Crystal & Space group & System & Method & Remark & Result \\
\hline
Ta$_{3}$Rh & Pm$\bar{3}$n, cubic & - & DFT (r2SCAN) & - & volume 17 Å³/atom \\
K2CdGeO4 & I-4 & (100) surface, 8.8 Å film & DFT (LDA) & doubtful: it includes the strain energy of another functional's geometry & surface energy γ 0.7 J m⁻² \\
AlB$_{3}$P$_{2}$As$_{2}$ & P3m1, trigonal & (11$\bar{2}$0) surface plane, 8.4 Å film & vdW-DF & - & conduction band minimum below the vacuum level 4.5 eV \\
Y5Al3C4 & P4/mbm & P substituting for C (next to 1 Al), 1 in 16 & DFT (r2SCAN) & - & a-axis lattice constant 10.98 Å; c-axis lattice parameter 3.531 Å; ⟨d$_{NN}$⟩ at the dopant site 2.322 Å; change in average atomic volume 1.839 % \\
NaLuSe$_{2}$ & R$\bar{3}$m, rhombohedral & (10$\bar{1}$0) surface plane, 10.4 Å film & AM05 & - & workfunction 3.8 eV \\
keatite (silicon dioxide) & - & palladium incorporated on the silicon sublattice (site 1 of 2), 1 in 12 & TM & - & net spin magnetization integrated over the cell 2 Bohr magnetons; largest local magnetic moment (spin contribution) 0.826 Bohr magnetons \\
TiWGe$_{2}$Si$_{2}$ & F222, orthorhombic & - & HISS & - & computed band gap 0.0 eV \\
ScInO & R-3m & - & v2-sregTM & - & electronic DOS in a window of about ±0.2 eV centered on the Fermi energy 0.343 states/eV per atom \\